First-principles data

Calculations on Al4Si4TeSe3 (space group Pm) with r2SCAN+rVV10 yield a hole eff. mass (directional harmonic avg.) of 0.410 m₀, a Hill-averaged shear modulus G$_{H}$ of 22.69 GPa, an aggregate Young's modulus Y (VRH) of 56.49 GPa, a mixing energy relative to AlSiTe and AlSiSe in the R$\bar{3}$m structure of 5.107 meV/atom and a Poisson's ratio from the Hill-averaged bulk and shear moduli of 0.245.
With DFT-r2SCAN, we obtain for orthorhombic Cd$_{2}$Zn$_{3}$S$_{3}$Se$_{2}$ (space group No. 44) a hole eff. mass (directional harmonic avg.) of 0.380 m₀.